the aqueous cleavage of the Si-H bond of Si(OSiH3)2(SiH3)-H (a cluster model of silicon's native oxide) by NH2O⁻, 3 further explicit waters, etchant at 1 mol/L, associative path / r2SCAN-D4/SMD//B3LYP-D4 (remark: this method missed its lab check) / reactant-complex free energy at 25 °C, referenced to the free reactants 27.9 kJ/mol / Gibbs free energy change for forming the intermediate adduct from the separated reactants at 25 °C -17.4 kJ/mol / ΔG(TS2, Si–H cleavage + H transfer) vs. separated reactants at 25 °C 23.2 kJ/mol / relative Gibbs energy of the post-reaction complex (25 °C, separated reactants as zero) -98.5 kJ/mol
Al–P bond oxidation in AlCl2(H2O)-PH2 (AlP cluster model) by aqueous H2O2, 3 extra explicit H2O, [etchant] = 1 M, multistep oxidation pathway / r2SCAN-D4/SMD//B3LYP-D4 (remark: this method missed its lab check; includes the metal's uptake of water; the metal may hold too few waters) / reactant-complex free energy at 25 °C, referenced to the free reactants -4.3 kJ/mol / free energy of transition state TS1 above the separated reactants, transfer of 3 H, 25 °C 9.4 kJ/mol / G(INT1) − G(separated reactants), intact bond, metal with no new group other than water, 25 °C -68.8 kJ/mol / Gibbs energy at 25 °C of the second transition state, where the aluminum–oxygen bond forms, referenced to infinitely separated reactants -40.1 kJ/mol / relative Gibbs energy ΔG of INT2 (bond uncleaved, incoming non-water group bound to the metal, 25 °C, separated reactants as zero) -57.4 kJ/mol / Gibbs free energy change at 25 °C from the separated reactants to the third transition state (2 H transfers) -43.9 kJ/mol
Si-Si scission by HF$_{2}$⁻(aq) (Si model cluster: Si(SiH$_{3}$)(OH)$_{2}$-SiH$_{3}$), microsolvated by 6 extra waters, 1 mol/L etchant, associative route / PBE0-D3(BJ)/SMD//B3LYP-D4 (remark: this method missed its lab check) / reactant-complex free energy at 25 °C, referenced to the free reactants 8.6 kJ/mol / G(TS1) − G(separated reactants) for Si–F formation at 25 °C 45.7 kJ/mol / ΔG(INT1, adduct) at 25 °C relative to separated reactants 35.8 kJ/mol / Gibbs free energy of TS2 (Si–Si bond cleavage) relative to the separated reactants at 25 °C 56.5 kJ/mol / G(INT2) − G(separated reactants) at 25 °C (bond broken, new group on the center) 34.2 kJ/mol / Gibbs free energy of TS3 (H transfer) relative to the separated reactants at 25 °C 32.7 kJ/mol
aqueous acid attack by H$_{3}$O⁺ on cluster-modeled SiO$_{2}$ (SiF$_{3}$-OSi(OH)$_{3}$) with hydrolytic Si-O bond rupture, microsolvated by 6 extra waters, 1 mol/L etchant, associative route / PBE0-D3(BJ)/SMD//B3LYP-D4 (remark: this method missed its lab check; probably too high, as the hydronium must stay beside the bond) / reactant-complex free energy at 25 °C, referenced to the free reactants 20.0 kJ/mol / ΔG(INT1, adduct) at 25 °C relative to separated reactants 15.7 kJ/mol / Gibbs free energy change from the isolated reactants to the second transition state (hydrogen transfer) at 25 °C 41.6 kJ/mol / relative Gibbs energy of the adduct INT2 (25 °C, separated reactants as zero) 41.3 kJ/mol / G(TS3, Si-O breaking) − ΣG(isolated reactants) at 25 °C 43.3 kJ/mol / relative Gibbs energy of the post-reaction complex (25 °C, separated reactants as zero) 33.3 kJ/mol
HF attack on cluster-modeled low-k organosilicate (Si(CH$_{3}$)(OH)$_{2}$-OSiH$_{3}$) in water with Si-O bond rupture, microsolvated by 6 extra waters, 1 mol/L etchant, associative route / ωB97M-V/C-PCM//B3LYP-D4 (remark: this method missed its lab check) / reactant-complex free energy at 25 °C, referenced to the free reactants 24.2 kJ/mol / G(TS1) − G(separated reactants) for Si–F formation at 25 °C 68.0 kJ/mol / Gibbs free energy change for forming the intermediate adduct from the separated reactants at 25 °C 57.2 kJ/mol / ΔG$_{TS2}$ (Si-O breaking + H transfer, T = 25 °C, relative to the free reactants) 60.6 kJ/mol / relative Gibbs energy of the post-reaction complex (25 °C, separated reactants as zero) 12.7 kJ/mol
aqueous-phase scission of the titanium–oxygen bond in Ti(OH)$_{3}$-OTi(OH)$_{3}$ (a molecular model for TiO$_{2}$) by H$_{2}$O$_{2}$ (whose oxygen–oxygen bond stays intact), microsolvated by 3 extra waters, 1 mol/L etchant, metal binds the entering ligand first / LC-ωPBE-D3(BJ)/SMD//B3LYP-D4 (remark: this method missed its lab check; includes the metal's uptake of water; the metal may hold too few waters; forms with a further bridge, which can be much lower, were left out) / reactant-complex free energy at 25 °C, referenced to the free reactants 12.4 kJ/mol / G(TS1) − G(separated reactants) for Ti–O formation at 25 °C 10.6 kJ/mol / free energy of intermediate 1 (bond not yet cleaved, new ligand other than water bound to the metal) at 25 °C with respect to the separated reactants 6.9 kJ/mol / Gibbs free energy change from the isolated reactants to the second transition state (hydrogen transfer) at 25 °C 13.0 kJ/mol / relative Gibbs energy ΔG of INT2 (bond uncleaved, incoming non-water group bound to the metal, 25 °C, separated reactants as zero) -7.6 kJ/mol / Gibbs free energy of TS3 (H transfer) relative to the separated reactants at 25 °C -10.1 kJ/mol
the aqueous oxidation of the Si-Si bond of SiF-Si at a corner of a ten-atom cage cut from silicon and capped with H, as on a (111) face (a cluster model of silicon) by H2O2 with HCl, 3 further explicit waters, etchant at 1 mol/L, its parts already together, multistep oxidation / ωB97M-V/SMD//B3LYP-D4 (remark: this method missed its lab check) / reactant-complex free energy at 25 °C, referenced to the free reactants 26.7 kJ/mol / Gibbs free energy change for forming the intermediate adduct from the separated reactants at 25 °C 91.4 kJ/mol / second transition-state free energy at 25 °C for silicon–oxygen bond formation with hydrogen transfer and cleavage of the Si–Si and O–O bonds, referenced to infinitely separated reactants 100.0 kJ/mol / relative Gibbs energy of the post-reaction complex (25 °C, separated reactants as zero) -480.6 kJ/mol
aqueous cleavage of the Si-O bond of Si(CH3)2(OH)-OH (a cluster model of a low-k organosilicate) by OH⁻, microsolvated by 3 extra waters, 1 mol/L etchant, associative route / LC-ωPBE-D3(BJ)/SMD//B3LYP-D4 (remark: this method missed its lab check) / reactant-complex free energy at 25 °C, referenced to the free reactants 6.9 kJ/mol / G(TS1) − G(separated reactants) for Si–O formation at 25 °C 70.2 kJ/mol / Gibbs free energy change for forming the intermediate adduct from the separated reactants at 25 °C 64.8 kJ/mol / Gibbs energy of the Si–O cleavage transition state (TS2) at 25 °C measured from the reactants at infinite separation 70.4 kJ/mol / relative Gibbs energy of the post-reaction complex (25 °C, separated reactants as zero) 2.8 kJ/mol
titanium silicate model compound Si(OH)$_{3}$-OTi(OH)$_{3}$ undergoing Si–O cleavage by HF in aqueous medium, microsolvated by 3 extra waters, 1 mol/L etchant, associative route / ωB97M-V/C-PCM//B3LYP-D4 (remark: this method missed its lab check; includes the metal's uptake of water; the metal may hold too few waters; forms with a further bridge, which can be much lower, were left out) / reactant-complex free energy at 25 °C, referenced to the free reactants -11.2 kJ/mol / G(TS1) − G(separated reactants) for Si–F formation at 25 °C 23.1 kJ/mol / Gibbs free energy change for forming the intermediate adduct from the separated reactants at 25 °C 0.0 kJ/mol / Gibbs energy of the Si–O cleavage transition state (TS2) at 25 °C measured from the reactants at infinite separation 26.3 kJ/mol
Zn-O cleavage step in wet etching of In, Ga, Zn or Sn oxide (e.g. IGZO or ITO) with aqueous HCl (cluster model Zn(OH)(H$_{2}$O)$_{2}$-OIn(OH)$_{2}$(H$_{2}$O)), 3 more waters included explicitly, 1 mol dm⁻³ etchant with its components already associated, metal first takes up the new ligand / PBE0-D3(BJ)/SMD//B3LYP-D4 (remark: this method missed its lab check; includes the metal's uptake of water; the metal may hold too few waters; forms with a further bridge, which can be much lower, were left out) / reactant-complex free energy at 25 °C, referenced to the free reactants -59.2 kJ/mol / G(TS1) − G(separated reactants) for Zn–Cl formation at 25 °C -47.5 kJ/mol / G$_{rel}$ of the intermediate after coordination of a new non-water ligand to the metal and before bond cleavage (25 °C, reference: separated reactants) -89.5 kJ/mol / Gibbs energy of the second transition state relative to the separated reactants, Zn–O forms and Zn–O breaks, 25 °C -43.4 kJ/mol / relative Gibbs energy of the post-reaction complex (25 °C, separated reactants as zero) -75.8 kJ/mol
Si–Si bond cleavage in the silicon cluster model SiH$_{3}$-SiH$_{3}$ by OH⁻ in aqueous solution, etchant 1 mol dm⁻³, 1 additional explicit solvent water, associative mechanism / LC-ωPBE-D3(BJ)/SMD//B3LYP-D4 (remark: this method missed its lab check; with so few waters the separated reactants lie too high, so the etchant seems too reactive) / reactant-complex free energy at 25 °C, referenced to the free reactants 27.5 kJ/mol / G(TS1) − G(separated reactants) for Si–O formation at 25 °C 40.0 kJ/mol / ΔG(INT1, adduct) at 25 °C relative to separated reactants 16.5 kJ/mol / Gibbs free energy of TS2 (Si–Si bond cleavage) relative to the separated reactants at 25 °C 35.2 kJ/mol / G(INT2) − G(separated reactants) at 25 °C (bond broken, new group on the center) 11.9 kJ/mol / Gibbs free energy of TS3 (H transfer) relative to the separated reactants at 25 °C 12.2 kJ/mol
silicon nitride wet-etch step in which H2O cleaves the Si-N bond of the model cluster Si(NH$_{2}$)$_{3}$-NH$_{2}$ in aqueous solution, associative reaction in pure water with 4 more waters included explicitly / ωB97M-V/C-PCM//B3LYP-D4 (remark: this method missed its lab check) / reactant-complex free energy at 25 °C, referenced to the free reactants 22.6 kJ/mol / G(TS1) − G(separated reactants) for Si–O formation at 25 °C 84.7 kJ/mol / ΔG(INT1, adduct) at 25 °C relative to separated reactants 10.4 kJ/mol / relative Gibbs energy of the adduct INT2 (25 °C, separated reactants as zero) 12.8 kJ/mol / Gibbs energy of the Si–N cleavage transition state (TS2) at 25 °C measured from the reactants at infinite separation 7.4 kJ/mol / relative Gibbs energy of the post-reaction complex (25 °C, separated reactants as zero) -53.1 kJ/mol
Si nitride Si-N bond cleavage by H$_{2}$PO$_{4}$⁻ (Si(OH)$_{2}$F-NHSiH$_{3}$ cluster, aqueous phase), microsolvated by 3 extra waters, 1 mol/L etchant, associative route / r2SCAN-D4/SMD//B3LYP-D4 (remark: this method missed its lab check) / reactant-complex free energy at 25 °C, referenced to the free reactants -8.6 kJ/mol / G(TS1) − G(separated reactants) for Si–O formation at 25 °C 13.0 kJ/mol / ΔG(INT1, adduct) at 25 °C relative to separated reactants 2.5 kJ/mol / Gibbs free energy change from the isolated reactants to the second transition state (hydrogen transfer) at 25 °C 24.4 kJ/mol / relative Gibbs energy of the adduct INT2 (25 °C, separated reactants as zero) -3.8 kJ/mol / G(TS3, Si-N breaking) − ΣG(isolated reactants) at 25 °C 2.2 kJ/mol
the aqueous cleavage of the Si-O bond of Si(OH)3-OPO(OH)2 (a cluster model of phosphosilicate glass) by HO2⁻ (keeping its O-O bond), 3 further explicit waters, etchant at 1 mol/L, associative path / r2SCAN-D4/SMD//B3LYP-D4 (remark: this method missed its lab check) / reactant-complex free energy at 25 °C, referenced to the free reactants -97.4 kJ/mol / free energy of TS1 with respect to the isolated reactants at 25 °C (Si–O formation with 2 H transfers) -41.4 kJ/mol / Gibbs free energy change for forming the intermediate adduct from the separated reactants at 25 °C -55.7 kJ/mol / Gibbs energy of the Si–O cleavage transition state (TS2) at 25 °C measured from the reactants at infinite separation -42.7 kJ/mol / relative Gibbs energy of the post-reaction complex (25 °C, separated reactants as zero) -81.0 kJ/mol
Si-O bond-breaking step in wet etching of low-k OSG (modeled by the Si(CH$_{3}$)(OH)$_{2}$-OSiH$_{3}$ cluster) by aqueous F⁻, microsolvated by 4 extra waters, 1 mol/L etchant, associative route / r2SCAN-D4/SMD//B3LYP-D4 (remark: this method missed its lab check) / reactant-complex free energy at 25 °C, referenced to the free reactants 4.8 kJ/mol / G(TS1) − G(separated reactants) for Si–F formation at 25 °C 39.1 kJ/mol / Gibbs free energy change for forming the intermediate adduct from the separated reactants at 25 °C 36.6 kJ/mol / Gibbs energy of the Si–O cleavage transition state (TS2) at 25 °C measured from the reactants at infinite separation 53.8 kJ/mol / relative Gibbs energy of the post-reaction complex (25 °C, separated reactants as zero) 13.6 kJ/mol
the aqueous cleavage of the Ge-H bond of GeH3-H by F⁻ with NH4⁺, 3 further explicit waters, etchant at 1 mol/L, its parts already together, direct path with no adduct / DLPNO-CCSD(T)/CBS//B3LYP-D4 plus ωB97M-V/SMD solvation (remark: this method missed its lab check) / reactant-complex free energy at 25 °C, referenced to the free reactants 30.6 kJ/mol / relative Gibbs free energy of the TS for Ge–F formation, Ge–H cleavage and H transfer at 25 °C (separated reactants = 0) 163.1 kJ/mol / relative Gibbs energy of the post-reaction complex (25 °C, separated reactants as zero) 54.8 kJ/mol
silicon–oxygen bond rupture by F⁻ in water for the SiF$_{3}$–OAl(OH)$_{2}$(H$_{2}$O) cluster representing aluminum silicate, microsolvated by 3 extra waters, 1 mol/L etchant, associative route / ωB97M-V/C-PCM//B3LYP-D4 (remark: this method missed its lab check; includes the metal's uptake of water; the metal may hold too few waters; forms with a further bridge, which can be much lower, were left out) / reactant-complex free energy at 25 °C, referenced to the free reactants -31.7 kJ/mol / G(TS1) − G(separated reactants) for Si–F formation at 25 °C -20.1 kJ/mol / ΔG(INT1, adduct) at 25 °C relative to separated reactants -42.0 kJ/mol / Gibbs free energy change from the isolated reactants to the second transition state (hydrogen transfer) at 25 °C -30.7 kJ/mol / relative Gibbs energy of the adduct INT2 (25 °C, separated reactants as zero) -36.6 kJ/mol / ΔG(TS3, Si–O formation) vs. separated reactants at 25 °C -26.4 kJ/mol
NH$_{3}$-assisted hydrolysis of the Si–O bond in Si(CH$_{3}$)(OH)$_{2}$-OSi(OH)$_{3}$ (a low-k organosilicate cluster model) in aqueous solution, microsolvated by 3 extra waters, 1 mol/L etchant, associative route / ωB97M-V/SMD//B3LYP-D4 (remark: this method missed its lab check) / reactant-complex free energy at 25 °C, referenced to the free reactants 8.6 kJ/mol / G(TS1) − G(separated reactants) for Si–O formation at 25 °C 68.9 kJ/mol / Gibbs free energy change for forming the intermediate adduct from the separated reactants at 25 °C 60.8 kJ/mol / Gibbs energy of the Si–O cleavage transition state (TS2) at 25 °C measured from the reactants at infinite separation 71.8 kJ/mol / relative Gibbs energy of the post-reaction complex (25 °C, separated reactants as zero) 27.6 kJ/mol
the aqueous cleavage of the Si-N bond of Si(NHSiH3)2(NH2)-NHSiH3 (a cluster model of silicon nitride) by HF2⁻ with NH4⁺, 3 further explicit waters, etchant at 1 mol/L, its parts already together, associative path / ωB97M-V/SMD//B3LYP-D4 (remark: this method missed its lab check) / reactant-complex free energy at 25 °C, referenced to the free reactants 3.1 kJ/mol / G(TS1) − G(separated reactants) for Si–F formation at 25 °C 28.4 kJ/mol / ΔG(INT1, adduct) at 25 °C relative to separated reactants -36.1 kJ/mol / Gibbs free energy change from the isolated reactants to the second transition state (hydrogen transfer) at 25 °C 1.7 kJ/mol / relative Gibbs energy of the adduct INT2 (25 °C, separated reactants as zero) -0.4 kJ/mol / Gibbs free energy of TS3 (H transfer) relative to the separated reactants at 25 °C 11.2 kJ/mol
Si-O bond breaking by aqueous HF/HCl etchant in the Si(CH$_{3}$)(OH)$_{2}$-OSi(OH)$_{3}$ cluster model of low-k carbon-doped oxide, with 3 extra water molecules treated explicitly, 1 mol L⁻¹ preassembled etchant, via an associative pathway / ωB97M-V/C-PCM//B3LYP-D4 (remark: this method missed its lab check) / reactant-complex free energy at 25 °C, referenced to the free reactants 9.4 kJ/mol / free energy of TS1 with respect to the isolated reactants at 25 °C (Si–F formation with 2 H transfers) 41.0 kJ/mol / ΔG(INT1, adduct) at 25 °C relative to separated reactants 30.9 kJ/mol / Gibbs free energy change from the isolated reactants to the second transition state (hydrogen transfer) at 25 °C 42.8 kJ/mol / relative Gibbs energy of the adduct INT2 (25 °C, separated reactants as zero) 32.3 kJ/mol / relative Gibbs energy of the post-reaction complex (25 °C, separated reactants as zero) -2.4 kJ/mol
aqueous etch step in which HF$_{2}$⁻ breaks the Si-N bond of Si(NH$_{2}$)$_{2}$-NH in silicon nitride modeled as the ring cluster Si(NH$_{2}$)$_{2}$NH(SiH$_{2}$NH)$_{3}$, microsolvated by 3 extra waters, 1 mol/L etchant, associative route / ωB97M-V/SMD//B3LYP-D4 (remark: this method missed its lab check) / reactant-complex free energy at 25 °C, referenced to the free reactants 19.0 kJ/mol / G(TS1) − G(separated reactants) for Si–F formation at 25 °C 39.4 kJ/mol / ΔG(INT1, adduct) at 25 °C relative to separated reactants -24.3 kJ/mol / free energy at 25 °C of the second activated complex (2 hydrogen transfers) relative to the sum of the individual reactant free energies 39.9 kJ/mol / relative Gibbs energy of the adduct INT2 (25 °C, separated reactants as zero) 22.7 kJ/mol / G(TS3, Si-N breaking) − ΣG(isolated reactants) at 25 °C 25.9 kJ/mol
aqueous cleavage of the Si-Si bond of SiH(OSiH3)2-SiH3 (a cluster model of silicon's native oxide) by OH⁻ with N(CH3)4⁺, with 3 extra water molecules treated explicitly, 1 mol L⁻¹ preassembled etchant, via an associative pathway / PBE0-D3(BJ)/SMD//B3LYP-D4 (remark: this method missed its lab check) / reactant-complex free energy at 25 °C, referenced to the free reactants 28.6 kJ/mol / ΔG at 25 °C from the separated reactants to the first transition state (Si–O bond formation with hydrogen transfer) 32.0 kJ/mol / ΔG(INT1, adduct) at 25 °C relative to separated reactants -5.1 kJ/mol / Gibbs free energy of TS2 (Si–Si bond cleavage) relative to the separated reactants at 25 °C 9.3 kJ/mol / G(INT2) − G(separated reactants) at 25 °C (bond broken, new group on the center) -18.1 kJ/mol / Gibbs free energy of TS3 (H transfer) relative to the separated reactants at 25 °C -19.8 kJ/mol
the aqueous cleavage of the Sn-O bond of Sn(OH)F2-OSn(OH)3 (a cluster model of SnO2) by HF with H3O⁺, 3 further explicit waters, etchant at 1 mol/L, its parts already together, a path on which the metal first binds the new group / ωB97M-V/SMD//B3LYP-D4 (remark: this method missed its lab check; includes the metal's uptake of water; the metal may hold too few waters; forms with a further bridge, which can be much lower, were left out) / reactant-complex free energy at 25 °C, referenced to the free reactants -157.9 kJ/mol / G$_{rel}$ of the intermediate after coordination of a new non-water ligand to the metal and before bond cleavage (25 °C, reference: separated reactants) -187.8 kJ/mol / Gibbs energy of the Sn–O cleavage transition state (TS2) at 25 °C measured from the reactants at infinite separation -121.3 kJ/mol / relative Gibbs energy of the post-reaction complex (25 °C, separated reactants as zero) -174.3 kJ/mol
silicon nitride wet-etch step in which H2O cleaves the Si-N bond of the model cluster Si(NH$_{2}$)$_{2}$(OH)-NHSiH$_{3}$ in aqueous solution, associative reaction in pure water with 6 more waters included explicitly / LC-ωPBE-D3(BJ)/SMD//B3LYP-D4 (remark: this method missed its lab check) / reactant-complex free energy at 25 °C, referenced to the free reactants 10.1 kJ/mol / ΔG(INT1, adduct) at 25 °C relative to separated reactants 45.6 kJ/mol / relative Gibbs energy of the adduct INT2 (25 °C, separated reactants as zero) 41.5 kJ/mol / Gibbs energy ΔG at 25 °C of the third intermediate (an adduct) referenced to infinitely separated reactants -10.3 kJ/mol / G(TS4) − G(separated reactants) for H transfer at 25 °C 18.5 kJ/mol / free energy of the adduct INT4 relative to the isolated reactants at 25 °C 14.2 kJ/mol
F⁻ attack on a Si(OSiH$_{3}$)F$_{2}$-OSiH$_{3}$ cluster representing SiO$_{2}$ with Si–O bond rupture in aqueous medium, etchant 1 mol dm⁻³, 1 additional explicit solvent water, associative mechanism / PBE0-D3(BJ)/SMD//B3LYP-D4 (remark: this method missed its lab check; with so few waters the separated reactants lie too high, so the etchant seems too reactive) / reactant-complex free energy at 25 °C, referenced to the free reactants 32.2 kJ/mol / G(TS1) − G(separated reactants) for Si–F formation at 25 °C 37.9 kJ/mol / ΔG(INT1, adduct) at 25 °C relative to separated reactants -44.2 kJ/mol / relative Gibbs energy of the adduct INT2 (25 °C, separated reactants as zero) -10.0 kJ/mol / ΔG‡ for Si-O cleavage with H transfer via TS3 measured from the separated reactants at 25 °C 40.1 kJ/mol / relative Gibbs energy of the post-reaction complex (25 °C, separated reactants as zero) -36.1 kJ/mol
Ge-Ge bond cleavage by F⁻ in the germanium cluster model GeH$_{2}$(GeH$_{3}$)-GeH$_{3}$ in water, reactants plus 2 explicit H2O, etchant conc. 1 M, direct non-adduct route / LC-ωPBE-D3(BJ)/SMD//B3LYP-D4 (remark: this method missed its lab check) / reactant-complex free energy at 25 °C, referenced to the free reactants 33.6 kJ/mol / relative free energy of intermediate 1 from the separated reactants, bond broken and center carrying a new group, 25 °C 147.7 kJ/mol / G(INT2) − G(separated reactants) at 25 °C (bond broken, new group on the center) 142.4 kJ/mol / Gibbs free energy of TS3 (H transfer) relative to the separated reactants at 25 °C 155.8 kJ/mol / relative Gibbs energy of the post-reaction complex (25 °C, separated reactants as zero) 62.6 kJ/mol
the aqueous cleavage of the Zr-O bond of Zr(OH)3-OZr(OH)3 (a cluster model of ZrO2) by OH⁻, 2 further explicit waters, etchant at 1 mol/L, hydrolysis / PBE0-D3(BJ)/SMD//B3LYP-D4 (remark: this method missed its lab check; includes the metal's uptake of water; the metal may hold too few waters; forms with a further bridge, which can be much lower, were left out) / reactant-complex free energy at 25 °C, referenced to the free reactants -72.4 kJ/mol / ΔG(separated reactants → TS) at 25 °C for Zr–O rupture -31.6 kJ/mol / relative Gibbs energy of the post-reaction complex (25 °C, separated reactants as zero) -47.7 kJ/mol
aqueous acid attack by H$_{3}$O⁺ on cluster-modeled GeO$_{2}$ (Ge(OGeH$_{3}$)$_{2}$(OH)-OGeH$_{3}$) with hydrolytic Ge-O bond rupture, microsolvated by 3 extra waters, 1 mol/L etchant, associative route / PBE0-D3(BJ)/SMD//B3LYP-D4 (remark: this method missed its lab check; probably too high, as the hydronium must stay beside the bond) / reactant-complex free energy at 25 °C, referenced to the free reactants 11.1 kJ/mol / ΔG at 25 °C from the separated reactants to the first transition state (Ge–O bond formation with hydrogen transfer) 42.7 kJ/mol / ΔG(INT1, adduct) at 25 °C relative to separated reactants 39.2 kJ/mol / relative Gibbs energy of the adduct INT2 (25 °C, separated reactants as zero) 40.5 kJ/mol / Gibbs energy ΔG at 25 °C of the third intermediate (an adduct) referenced to infinitely separated reactants 51.8 kJ/mol / free energy of the adduct INT4 relative to the isolated reactants at 25 °C 45.4 kJ/mol
the aqueous cleavage of the Si-Cl bond of Si(SiH3)3-Cl (a cluster model of silicon after a halogen's etch) by water, 2 further explicit waters, in pure water, associative path / ωB97M-V/C-PCM//B3LYP-D4 (remark: this method missed its lab check) / reactant-complex free energy at 25 °C, referenced to the free reactants 25.1 kJ/mol / Gibbs free energy change for forming the intermediate adduct from the separated reactants at 25 °C 16.9 kJ/mol / ΔG$_{TS2}$ (Si-Cl breaking + H transfer, T = 25 °C, relative to the free reactants) 32.8 kJ/mol / relative Gibbs energy of the post-reaction complex (25 °C, separated reactants as zero) 26.9 kJ/mol
the aqueous cleavage of the Si-Ge bond of SiH(GeH3)(OH)-GeH3 (a cluster model of SiGe) by water (helped by NH3), 3 further explicit waters, etchant at 1 mol/L, associative path / LC-ωPBE-D3(BJ)/SMD//B3LYP-D4 (remark: this method missed its lab check) / reactant-complex free energy at 25 °C, referenced to the free reactants 15.0 kJ/mol / ΔG at 25 °C from the separated reactants to the first transition state (Si–O bond formation with hydrogen transfer) 51.5 kJ/mol / ΔG(INT1, adduct) at 25 °C relative to separated reactants 48.7 kJ/mol / G(INT2) − G(separated reactants) at 25 °C (bond broken, new group on the center) 27.9 kJ/mol / Gibbs free energy of TS3 (H transfer) relative to the separated reactants at 25 °C 35.5 kJ/mol / relative Gibbs energy of the post-reaction complex (25 °C, separated reactants as zero) -62.5 kJ/mol
the aqueous cleavage of the Ge-Si bond of GeH2F-SiH3 (a cluster model of SiGe) by HF2⁻, 3 further explicit waters, etchant at 1 mol/L, associative path / ωB97M-V/C-PCM//B3LYP-D4 (remark: this method missed its lab check) / reactant-complex free energy at 25 °C, referenced to the free reactants 16.0 kJ/mol / ΔG(INT1, adduct) at 25 °C relative to separated reactants 15.8 kJ/mol / G(INT2) − G(separated reactants) at 25 °C (bond broken, new group on the center) 154.6 kJ/mol / relative Gibbs energy of the post-reaction complex (25 °C, separated reactants as zero) -16.5 kJ/mol
aqueous oxidation of the Si-H bond of Si-H at a corner of a ten-atom cage cut from silicon and capped with H, as on a (111) face (a cluster model of silicon) by H2O2 with F⁻, 3 additional explicit water molecules, 1 M preassociated etchant, stepwise oxidation / ωB97M-V/C-PCM//B3LYP-D4 (remark: this method missed its lab check) / reactant-complex free energy at 25 °C, referenced to the free reactants 33.1 kJ/mol / free energy of TS1 with respect to the isolated reactants at 25 °C (Si–O formation with 2 H transfers) 84.2 kJ/mol / Gibbs free energy change for forming the intermediate adduct from the separated reactants at 25 °C 72.2 kJ/mol / ΔG(25 °C) for separated reactants → TS2 (Si–H and O–O cleavage with H–O formation and H transfer) 127.6 kJ/mol / relative Gibbs energy of the post-reaction complex (25 °C, separated reactants as zero) -381.8 kJ/mol